Li2AgSO4F (P-42m) | r²SCAN | volume per atom 11.8 Å³/atom
Ca2MgO3 (P-3m1) | r²SCAN | frequency of the lowest Γ-point optical mode (negative values denote imaginary frequencies) 166.3 1/cm
indium aluminum telluride InAl₃Te₄ (P6₃mc, No. 186) | HSE06+D3(BJ) | bulk modulus B0 31 GPa
LaTaO₄ (lanthanum tantalate) (P2/c, No. 13) | DD-r2SCANH | calculated Eg^dir 6.523 eV
NaSr₂O₆I (R3̄, No. 148) | GGA-PBEsol (remark: doubtful) | harmonic mean of the directional hole effective masses 2.634 m₀
tin arsenide SnAs₃ (Pmm2, No. 25) | r²SCAN | frequency of the lowest Γ-point optical mode (negative values denote imaginary frequencies) -147.4 1/cm
EuY2O4I (P4/mmm), on the lattice of EuSb2O4I | r²SCAN (remark: without LO-TO splitting) | highest optical phonon frequency at Γ 563 1/cm
MgIn₂GeN₄ (I4̄2m, No. 121), lattice parameters set to MgIn₂SnN₄ values | GGA-PBEsol | calculated VBM–CBM gap 0.47 eV
CdB₂GeO₆ (R3̄, No. 148) | SevenNet-0 (machine-learned potential) | bulk modulus B0 135 GPa
magnesium lead tin sulfide MgPb₂SnS₄ (C2/m, No. 12), lattice parameters set to MgPb₂SnSe₄ values | HISS+SOC | calculated VBM–CBM gap 1.14 eV
NbV₂Au₃ intermetallic (P4/mmm, No. 123) | SCAN | DOS within ~0.2 eV of EF 0.919 states/eV per atom
Mg2MnRuAl2 (Cmmm) | PBEsol+SOC | net magnetic moment μ 0.44 μ_B/atom
GaAlS₂Se (Cm, No. 8), +1% (100) biaxial strain, out-of-plane dimension fixed | PET-OMAD-S (machine-learned potential) | frequency of the lowest Γ-point optical mode (negative values denote imaginary frequencies) 77.98 1/cm
barium strontium arsenide Ba₂SrAs₂ (P3̄m1, No. 164) | RPA@r2SCAN (remark: doubtful: it includes the strain energy of another functional's geometry) | enthalpy of mixing ΔH_mix from the P3̄m1 end members Sr₃As₂ and Ba₃As₂ 32.72 meV per atom
CuC₂N₂S₂ (P1̄, No. 2) | HISS (remark: not the ground state) | net magnetic moment μ 0.14 μ_B/atom
SrCa2NSb (P4/mmm) | r²SCAN | electron effective mass m* 0.20 m₀